Calculated properties

formula  symmetry  theory  maximum ρλ over the transport axes [×10⁻¹⁶ Ω m²]
monoclinic AuSnAs2  C2/m  r²SCAN  20.3